AuZnPd2In2 (space group Cm) by BEEF-vdW → volume 18.2 Å³/atom
blue gold (AuIn2), (311) surface plane, 11.8 Å slab by DFT (PBEsol) → surface energy 0.87 J/m2